* orthorhombic ordered CoAs0.25Sb0.75 in Pmm2, Sn_As center, 1 in 4: BEEF-vdW (remark: doubtful: it includes the strain energy of another functional's geometry) substitution energy E_sub 0.10 eV
* chalcopyrite ZnSiP2 in I-42d, Pt substituting for Zn, 25% Pt: HSE06 (remark: doubtful) total magnetization of the cell 0.000 Bohr magnetons
* tetragonal Y-Zn-Al compound Y2ZnAl in P4/mmm, H_i^{0} center, 32-atom cell, from the pure elements: PET-OMat-S (machine-learned potential) defect formation energy -0.29 eV
* Pd2Ni6N in Fm-3m, (111) surface, 4.2 Å film: r2SCAN+rVV10 (remark: doubtful) density of states within about 0.2 eV of the Fermi energy 1.323 states/eV per atom
* Ca4Mg3CoS8 in Fmm2: PBEsol (remark: doubtful) average electron effective mass 1.28 m_0
* Co3Pd2Ni3 in R3m, (11-20) surface, 6.4 Å film: r2SCAN surface energy σ 1.96 J/m2
* tetragonal strontium zinc gallium germanide Sr2ZnGa4Ge3 in P-4m2, Zn_i^{0} center, 40-atom cell, from the pure elements: SOGGA (remark: doubtful: it includes the strain energy of another functional's geometry) defect formation energy 1.62 eV
* monoclinic ordered Ga0.25Al0.75As0.625Sb0.375 in Cm, Sb_As^{0} center (site 4 of 5), 48-atom cell: HSE06 theoretical largest spacing between adjacent energy levels near the Fermi level 0.793 eV, theoretical energy of the lowest unoccupied state relative to the highest occupied state 0.793 eV
* rhombohedral LuOH in R-3m: PBEsol volume 11.5 Å^3/atom
* triclinic GaAl2N2P in P1: HISS theoretical largest spacing between adjacent energy levels near the Fermi level 1.142 eV, theoretical energy of the lowest unoccupied state relative to the highest occupied state 1.142 eV
* tetragonal La-Ir-Al compound LaIr2Al2 in P4/nmm: PBEsol bulk modulus K 141 GPa
* hexagonal-diamond Ge in P63/mmc, Ni_Ge center, 1 in 48: PBEsol (remark: doubtful) total magnetization of the cell 0.221 Bohr magnetons, largest local magnetic moment (spin contribution) 0.053 Bohr magnetons
* TaNb3C2N2 in P-6m2, (11-20) surface, 4.5 Å film: optB88-vdW (remark: doubtful: it includes the strain energy of another functional's geometry) surface energy σ 3.13 J/m2
* monoclinic indium gallium selenide InGaSe3 in C2/m, freestanding sheet, 2 layers: HSE03 theoretical band gap Eg 1.56 eV
* orthorhombic cesium manganese selenide Cs2MnSe2 in Ibam, Vac_Mn^{0} center, 30-atom cell: HSE06 (remark: not the ground state) theoretical largest spacing between adjacent energy levels near the Fermi level 2.204 eV, theoretical energy of the lowest unoccupied state relative to the highest occupied state 0.401 eV, total magnetization of the cell 23 Bohr magnetons, largest local magnetic moment (spin contribution) 4.459 Bohr magnetons
* trigonal Ag-Zn-Ga compound AgZn7Ga4 in P-3m1, Vac_Zn^{0} center (site 2 of 4), 48-atom cell, from the pure elements: PBEsol (remark: doubtful: the cell may not be fully relaxed) defect formation energy 0.52 eV
* TaMn3 in P3m1, neutral Ta vacancy (next to 12 Mn and 4 Ta), 36-atom cell: r2SCAN+rVV10 (remark: not the ground state; doubtful) largest local magnetic moment (spin contribution) 3.616 Bohr magnetons
* Hf5TiC3N3 in P3m1, O substituting for N (site 2 of 3), 1 in 9: r2SCAN substitution energy E_sub -1.29 eV
* hexagonal Ca-Cu-Bi compound CaCuBi (10-10) surface in P63mc, 15.9 Å film: PBEsol density of states within about 0.2 eV of the Fermi energy 0.181 states/eV per atom
* trigonal calcium zinc oxide CaZnO2 in P3121: PBEsol (remark: without LO-TO splitting) highest-frequency Γ mode without LO–TO splitting 609 cm-1
* cubic gold nickel antimonide AuNiSb (110) surface in F-43m, 4.2 Å film: MS-B86bl WF 4.57 eV
* rhombohedral gallium sulfide GaS in R-3m, substitutional vanadium on the S site, 25% V: LDA (VWN) (remark: doubtful: the moment doesn't fit the electron count, so bands are partly filled on this k-mesh) theoretical energy of the lowest unoccupied state relative to the highest occupied state 0.000 eV
* monoclinic ordered In0.5Ga0.5AlO3 (100) surface in C2/c, 8.0 Å film: r2SCAN+D3(BJ)-ATM surface energy σ 0.59 J/m2
* hexagonal palladium tin telluride Pd6Sn2Te in P-62m, Pd_Sn^{0} center, 27-atom cell: HSE06 density of states within about 0.4 eV of the Fermi energy 0.251 states/eV per atom
* monoclinic Al2B5N7 in Cm: HSE06 theoretical largest spacing between adjacent energy levels near the Fermi level 3.055 eV, theoretical energy of the lowest unoccupied state relative to the highest occupied state 3.055 eV
* tetragonal Pd-Au compound Pd3Au in I4/mmm: HSE06 theoretical band gap Eg 0.00 eV
* hexagonal cesium molybdenum sulfide CsMo3S3 (0001) surface in P63/m, 4.4 Å film: r2SCAN+rVV10 ionization energy 4.23 eV
* orthorhombic indium mercury selenide In4HgSe3 (010) surface in Pmn21, 8.0 Å film: HSE06 theoretical lowest direct band-gap energy E_dir 0.834 eV
* orthorhombic vanadium ruthenium gallium silicide V4Ru8Ga3Si in Pmmm: PBEsol density of states within about 0.4 eV of the Fermi energy 0.560 states/eV per atom, E_mix (ref. VRu2Ga and VRu2Si, both P42/mmc) -1.031 meV/atom
* trigonal Ir-Rh-Co compound Ir2RhCo3 (11-20) surface in P3m1, 3.9 Å film: PBEsol ⟨dNN⟩ 2.387 Å, z_max − z_min of the slab's atomic positions 2.538 Å, minimum nearest-neighbour distance 2.195 Å
* HgZn4STe4 in R3m, (11-20) surface, 8.5 Å film: rev-vdW-DF2 ionization energy 5.42 eV
* triclinic ordered In0.25Ga0.75Te0.25Se0.75 in P1, Vac_Ga^{0} center (site 1 of 6), 32-atom cell, from the pure elements: r2SCAN+D3(BJ) (remark: doubtful) defect formation energy 2.10 eV